Simulation summary

Compound; Functional; C-H bond length in the transition state (breaking bond) [Å]; Magnitude of the TS imaginary frequency with the slab atoms held fixed [cm⁻¹]; net Bader charge of the adsorbate at the transition state [e]; Zero-point energy correction to the forward activation energy [eV]
CHOH(ads) → COH(ads) + H(ads) on Si-terminated NbSi2(10-12); rev-vdW-DF2; 1.47; 834; -1.25; -0.15